r2SCAN meta-GGA predicts that the point defect Cᵢ⁰ in TaPd₆Zn in P4/mmm (32-atom cell, μ_i = μ_i(pure element)) has a ΔE_f of 1.56 eV.
GGA-PBEsol predicts that the point defect Hᵢ⁰ in PdCuTe₄ in P2/m (24-atom cell, μ_i = μ_i(pure element)) has a ΔE_f of 0.67 eV.